With PBEsol, we obtain for GaCaLi2 in #225 a magnetic moment per atom of 0.00 μ_B/atom.